First-principles data

crystal  space group  system  theory  remark  result
ceria (CeO2)  Fm-3m  As on Ce's site  DD-RSH-CAM  this charge state isn't settled  shortest As–O bond length, q = +1 1.71 angstrom; off-center distance of the As dopant, charge state +1 0.00 angstrom; shortest As–O bond length, q = 0 1.71 angstrom; off-center distance of the As dopant, charge state 0 0.01 angstrom; shortest As–O bond length, q = -1 1.95 angstrom; off-center distance of the As dopant, charge state -1 0.61 angstrom
dysprosium sesquioxide  Ia$\bar{3}$  As$_{Dy}$ center, Wyckoff 8a site, 6-fold coordinated by O, mean neighbour distance 2.28 Å  DD-RSH-CAM  -  shortest As–O bond length, q = +2 1.87 angstrom; off-center distance of the As dopant, charge state +2 0.00 angstrom; shortest As–O bond length, q = 0 1.82 angstrom; off-center distance of the As dopant, charge state 0 0.38 angstrom; shortest As–O bond length, q = -2 2.09 angstrom; off-center distance of the As dopant, charge state -2 0.98 angstrom
α-quartz SiO2  P3221  interstitial As  HSE  -  shortest As–O bond length, q = +3 1.69 angstrom; shortest As–O bond length, q = +2 2.10 angstrom; shortest As–O bond length, q = +1 2.01 angstrom; shortest As–O bond length, q = 0 1.82 angstrom; shortest As–O bond length, q = -1 1.92 angstrom; shortest As–Si bond length, q = -2 2.30 angstrom
hafnium zirconate  Cmmm  As$_{Zr}$ center  HSE  -  shortest As–O bond length, q = +1 1.87 angstrom; off-center distance of the As dopant, charge state +1 0.00 angstrom; shortest As–O bond length, q = -1 1.88 angstrom; off-center distance of the As dopant, charge state -1 0.24 angstrom